According to r²SCAN, the trigonal ScHf2N3 (11-20) surface in P-3m1, no. 164 (9.5 Å thick layer) has a workfunction of 3.15 eV. According to r2SCAN+rVV10, the orthorhombic LaCoGe2 (001) surface in Cmcm, no. 63 (12.6 Å thick layer) has a workfunction of 3.89 eV. According to PBEsol, the tetragonal La5PSe4 (110) surface in I4/mmm, no. 139 (9.0 Å thick layer) has a workfunction of 2.58 eV. At the r²SCAN level, the tetragonal BaMgAgGe2 (100) surface in I-4m2, no. 119 (9.0 Å thick layer) shows a workfunction of 3.34 eV. According to r2SCAN+rVV10, sulfur-site chlorine (ClS) (next to 2 Hf and 1 Zr) in a sheet of HfZrTiS6 (Cl doping level: 5.56%) has a workfunction of 5.46 eV. According to r²SCAN, the monoclinic Ag4Al7 (001) surface in C2/m, no. 12 (13.1 Å thick layer) has a workfunction of 4.34 eV. According to HSE06, a slab cut parallel to the (100) plane of VPd2 (film thickness ~12 Å) has a workfunction of 4.22 eV. According to PBEsol, the trigonal platinum monoboride (11-20) surface in P-3m1, no. 164 (4.6 Å thick layer) (remark: doubtful) has a workfunction of 5.32 eV. According to HSE06, the tetragonal V4SiSb2 (101) surface in I4/mcm, no. 140 (8.4 Å thick layer) has a workfunction of 4.34 eV. According to PBEsol, the tetragonal AgAl3 (110) surface in P4/nmm, no. 129 (6.1 Å thick layer) has a workfunction of 4.48 eV. At the PBEsol level, the cubic MgScRhPd (110) surface in F-43m, no. 216 (11.2 Å thick layer) shows a workfunction of 4.08 eV. According to LDA, the tetragonal Ni8Al (001) surface in I4/mmm, no. 139 (3.5 Å thick layer) has a workfunction of 4.87 eV. At the r2SCAN+SOC level, the tetragonal SrAu2Ge2 (110) surface in P4/nmm, no. 129 (8.9 Å thick layer) shows a workfunction of 3.94 eV. At the HISS level, the orthorhombic WNi2 (110) surface in Immm, no. 71 (4.2 Å thick layer) shows a workfunction of 4.94 eV. According to OFR2, the monoclinic Ga5Al7 (100) surface in C2/m, no. 12 (13.1 Å thick layer) has a workfunction of 4.19 eV. According to r²SCAN, the tetragonal SrCu2AsSb (100) surface in P4/nmm, no. 129 (4.4 Å thick layer) has a workfunction of 3.95 eV.